Simulation summary

* a-InGaZnO4 (cooling rate 270 K/ps), Zn atom (bonded to 4 O; 3.34 Å from the defect) at interstitial H (charge -1; as H on metal; nearest metals Zn at 1.6 Å, Ga at 2.4 Å, Ga at 2.6 Å, Zn at 3.3 Å and Zn at 3.4 Å): LAK on r2SCAN geometries (remark: such values missed their lab check; a learned potential made the glass; usually not the lowest form at this charge; includes a lasting rearrangement of the glass) ⁶⁷Zn quadrupolar coupling constant C_Q 29.4 MHz